Simulation summary

With r2SCAN+rVV10, we obtain for rhombohedral FePtF6 in #148 (at the lattice parameters of CuPtF6) a magnetization M of 0.5 μB per atom. Calculations on orthorhombic InAl4SbAs4 in #44 with MACE-MPA-0 (machine-learned potential) (remark: without LO-TO splitting) yield an ω_max(Γ) of 336 cm⁻¹. Calculations on tetragonal NaCuC2 in #123 (under biaxial strain of -1% in the (110) plane) with r2SCAN+D4 yield an atomic volume of 17 Å³/atom. Calculations on triclinic KVOBr3Cl in #1 (under biaxial strain of -0.75% in the (001) plane) with PBEsol yield a lowest zone-center optical phonon frequency (negative if imaginary) of 56.09 cm⁻¹. Calculations on NaYSSe in R3m with PBEsol+D3(BJ)+SOC yield a lowest zone-center optical phonon frequency (negative if imaginary) of 139.4 cm⁻¹. Calculations on orthorhombic Zn2CuAl in #65 with HSE06 yield a calculated band gap of 0.0 eV. Calculations on MgCaO2 in R-3m with PBEsol yield a calculated minimum vertical band gap of 4.365 eV. Calculations on tetragonal La2NiP2 in #139 (under biaxial strain of -1.5% in the (100) plane) with MS2 yield a N(E) within ~0.2 eV of E_F of 0.267 states/eV per atom. With M06-SX, we obtain for tetragonal InAlPSb in #115 a calculated band gap of 0.9 eV. Calculations on LaC2 in Fmmm with TPSS yield a N(E) within ~0.4 eV of E_F of 0.340 states/eV per atom. With HSE06, we obtain for cubic LiZrIrSi in #216 an effective mass of electrons of 0.44 m_e. Calculations on orthorhombic MgHgZnTe3 in #25 with r2SCAN yield a calculated minimum vertical band gap of 1.034 eV.